reaction Ir(hfac)(CO)2* → Ir(hfac)(CO)* + CO* on Ir(111) precovered with 1.2 hfac per nm², 1.61 nm² cell, hfac: hexafluoroacetylacetonate | harmonic transition-state theory on rev-vdW-DF2 (remark: this method missed its lab check on clean surfaces' barriers; may be too fast, as any rise to the separated fragments isn't counted) | log10 of the forward rate constant in s⁻¹ (200 °C) 8.5 | log10 of the forward rate constant in s⁻¹ (300 °C) 9.1 | log10 of the forward rate constant in s⁻¹ (400 °C) 9.6 | log10 of the reaction probability per collision from the gas (300 °C, if the layer doesn't block it) 0.0
elementary step Al(CH$_2$CHCH$_2$)(C$_2$H$_5$)* + * → Al(C$_2$H$_5$)* + CH$_2$CHCH$_2$* on Al-terminated NiAl(100) | harmonic transition-state theory on rev-vdW-DF2 (remark: this method missed its lab check on barriers) | log10 of the forward rate constant in s⁻¹ (200 °C) 10.9 | log10 of the forward rate constant in s⁻¹ (300 °C) 11.2 | log10 of the forward rate constant in s⁻¹ (400 °C) 11.4 | log10 of the backward rate constant in s⁻¹ (300 °C, per site at unit coverages) 4.7
the reaction Pt(CH2CCH2)* → Pt* + CH2CCH2* on Pt(111) | harmonic transition-state theory on rev-vdW-DF2 (remark: this method missed its lab check on barriers; the saddle has no imaginary mode on a rigid slab) | log10 of the forward rate constant in s⁻¹ (200 °C) 5.9 | log10 of the forward rate constant in s⁻¹ (300 °C) 7.2 | log10 of the forward rate constant in s⁻¹ (400 °C) 8.0 | log10 of the backward rate constant in s⁻¹ (300 °C, per site at unit coverages) 9.5
the reaction SiH2F* → SiHF* + H* on Ni/Si-terminated NiSi(010) (axes b < a < c) | harmonic transition-state theory on rev-vdW-DF2 (remark: this method missed its lab check on barriers; a bond is so stretched that an adsorbate may be little more than its pieces; the saddle has no imaginary mode on a rigid slab; the barrier may be too low, as DFT didn't follow the whole path) | log10 of the forward rate constant in s⁻¹ (200 °C) 10.7 | log10 of the forward rate constant in s⁻¹ (300 °C) 11.1 | log10 of the forward rate constant in s⁻¹ (400 °C) 11.3
reaction Mo(CH2CHCH2)Cp(CO)2* → MoCp(CO)2* + CH2CHCH2* on Mo(321) precovered with 10.8 H per nm², supercell area of 1.67 nm² | harmonic transition-state theory on optB88-vdW//rev-vdW-DF2 (remark: the same calculation in rev-vdW-DF2 missed its lab check on clean surfaces' barriers; an adsorbate's ring lies on the surface, and has nearly left its metal; may be too fast, as any rise to the separated fragments isn't counted) | log10 of the forward rate constant in s⁻¹ (200 °C) 8.6 | log10 of the forward rate constant in s⁻¹ (300 °C) 9.6 | log10 of the forward rate constant in s⁻¹ (400 °C) 10.3
cleavage of RuF5* into RuF4* + F* on a RuAl(100) slab terminated by Al and pre-covered by 5.6 CH3 per nm², 1.07 nm² cell | harmonic transition-state theory on rev-vdW-DF2 (remark: this method missed its lab check on clean surfaces' barriers; the layer rearranges into a higher form than its reference, and a lower one may exist) | log10 of the forward rate constant in s⁻¹ (200 °C) 7.4 | log10 of the forward rate constant in s⁻¹ (300 °C) 8.4 | log10 of the forward rate constant in s⁻¹ (400 °C) 9.2 | log10 of the backward rate constant in s⁻¹ (300 °C, per site at unit coverages) -6.0
reaction Cu(CH3N(CH3)CH2C(CH3)O)(dmap)* → Cu(dmap)* + CH3N(CH3)CH2C(CH3)O* on Al/Cu-terminated η2-CuAl(001) (axes b < c < a), dmap: 1-dimethylamino-2-propoxide | harmonic transition-state theory on r2SCAN+rVV10//rev-vdW-DF2 (remark: the same calculation in rev-vdW-DF2 missed its lab check on barriers; the saddle has no imaginary mode on a rigid slab) | log10 of the forward rate constant in s⁻¹ (200 °C) 3.5 | log10 of the forward rate constant in s⁻¹ (300 °C) 5.1 | log10 of the forward rate constant in s⁻¹ (400 °C) 6.3 | log10 of the backward rate constant in s⁻¹ (300 °C, per site at unit coverages) -4.0
reaction SiH* → H* + Si* on Si-terminated Mo3Si(110) precovered with 8.9 C per nm², supercell area of 1.35 nm² | harmonic transition-state theory on RPBE//rev-vdW-DF2 (remark: the surface itself rearranges; the layer rearranges into a higher form than its reference, and a lower one may exist; the barrier may be far too high, as the path may not begin at the reactant's lowest pose; may include a further rebuilding of the surface) | log10 of the forward rate constant in s⁻¹ (200 °C) 3.6 | log10 of the forward rate constant in s⁻¹ (300 °C) 5.3 | log10 of the forward rate constant in s⁻¹ (400 °C) 6.4
the reaction Si2H6* → SiH3SiH2* + H* on Si-terminated tetragonal WSi2(112) precovered with 9.6 CO per nm², 1.24 nm² cell | harmonic transition-state theory on optB88-vdW//rev-vdW-DF2 (remark: the same calculation in rev-vdW-DF2 missed its lab check on clean surfaces' barriers; the surface itself rearranges; the layer rearranges into a lower form than its reference; an adsorbed state may be short-lived; the layer has a lower arrangement that the search missed; counts from the reactant's rearranged layer; the search may have missed a lower arrangement of the layer; may include a further rebuilding of the surface; the layer is metastable) | log10 of the forward rate constant in s⁻¹ (200 °C) -7.7 | log10 of the forward rate constant in s⁻¹ (300 °C) -4.2 | log10 of the forward rate constant in s⁻¹ (400 °C) -1.8
reaction Rh(hfac)(CO)2* → Rh(CO)2* + hfac* on Rh(111) precovered with 23.5 B per nm², 1.57 nm² cell, hfac: hexafluoroacetylacetonate | harmonic transition-state theory on optB88-vdW//rev-vdW-DF2 (remark: the same calculation in rev-vdW-DF2 missed its lab check on clean surfaces' barriers; the surface itself rearranges; the layer has a lower arrangement that the search missed; the saddle has no imaginary mode on a rigid slab; the search may have missed a lower arrangement of the layer; DFT didn't follow the whole path; an earlier saddle may be higher; may be too fast, as any rise to the separated fragments isn't counted) | log10 of the forward rate constant in s⁻¹ (200 °C) 7.7 | log10 of the forward rate constant in s⁻¹ (300 °C) 8.5 | log10 of the forward rate constant in s⁻¹ (400 °C) 9.0
reaction Hf(CH3O)(MeCp)2* → Hf(MeCp)2* + CH3O* on Hf/N-terminated HfN(100) | harmonic transition-state theory on optB88-vdW//rev-vdW-DF2 (remark: the same calculation in rev-vdW-DF2 missed its lab check on barriers) | log10 of the forward rate constant in s⁻¹ (200 °C) 2.8 | log10 of the forward rate constant in s⁻¹ (300 °C) 4.6 | log10 of the forward rate constant in s⁻¹ (400 °C) 6.0 | log10 of the backward rate constant in s⁻¹ (300 °C, per site at unit coverages) 5.1
decomposition of adsorbed CO$_2$ to adsorbed CO and adsorbed O on silicon-terminated tetragonal MoSi$_2$(112) with 7.3 preadsorbed oxygen atoms per square nanometer, supercell area of 1.24 nm² | harmonic transition-state theory on rev-vdW-DF2 (remark: this method missed its lab check on clean surfaces' barriers; the surface itself rearranges; the layer rearranges into a lower form than its reference; the layer has a lower arrangement that the search missed; counts from the reactant's rearranged layer; the top may be too high, as its layer is in a higher form than the reactant's; may include a further rebuilding of the surface; only an estimate, as no saddle converged) | log10 of the forward rate constant in s⁻¹ (200 °C) 1.8 | log10 of the forward rate constant in s⁻¹ (300 °C) 3.7